Formula; Symmetry; System; Method; Remark; q_min (lowest stable charge state) [e]
Pb2ZrTiO6; R3m; N interstitial (N_i); DD-RSH-CAM; "a lower state may be missing; the guest may have taken a host atom's site; a further charge may be stable; this method missed its lab check"; -3
B-Ta2O5; C2/c; As interstitial (As_i); HSE06 hybrid DFT; "a lower state may be missing; a charge may not be stable; a further charge may be stable; this method missed its lab check"; -1
GaAs; -; Rh replacing Ga (Rh_Ga); DD-RSH-CAM; a charge may not be stable; -2
MgO; Fm-3m; interstitial Cr; HSE06 hybrid DFT; "a lower state may be missing; this method missed its lab check"; 0.00
HfO2; Pca21; B on Hf's site; HSE06 hybrid DFT; not checked against measurements; -1
2H-MoTe2; -; Si replacing Te (Si_Te); HSE06 hybrid DFT; a lower state may be missing; -1
3R-MoS2; R3m; N interstitial (N_i); r2SCAN+rVV10 with HSE06 band edges; a lower state may be missing; -1
ScAl7N8; Cm; C replacing N (C_N), an ordered alloy, on the 4b site with 3 Al + 1 Sc neighbours at a mean 1.91 Å; r2SCAN with HSE06 band edges; "a further charge may be stable; this method missed its lab check"; -1